Computed values

Calculations on a free-standing (110) film of 8 cation layers cut from monoclinic (P21/c) HfO2 (at -1.5% biaxial strain, bare) with r2SCAN+rVV10 (remark: not checked against measurements) yield an average bond length of 2-fold coordinated surface O of 1.98 Å, an average Bader charge on surface O atoms bonded to 2 cations of -1.24 e, an average bond length of 3-fold coordinated surface O of 2.09 Å and an average Bader charge on surface O atoms bonded to 3 cations of -1.30 e.

With r2SCAN+rVV10, we obtain for a free-standing (111) film of 5 cation layers cut from polar orthorhombic (Pca21) Hf0.5Zr0.5O2 (polar axis c, Hf and Zr in alternate planes, with 1 × (NH2⁻ added on the positive face and H⁺ added on the negative face) per 45 Å² cell) (remark: not checked against measurements) a mean M–(μ_2-O) bond distance on the face with negative bound charge of 2.00 Å, an average partial charge (Bader) of O with cation coordination number 2 at the negative polar surface of -1.27 e, a mean M–(μ_3-O) bond distance on the face with negative bound charge of 2.15 Å, an average partial charge (Bader) of O with cation coordination number 3 at the negative polar surface of -1.34 e, a mean M–(μ_4-O) bond distance on the face with negative bound charge of 2.18 Å and an average partial charge (Bader) of O with cation coordination number 4 at the negative polar surface of -1.33 e.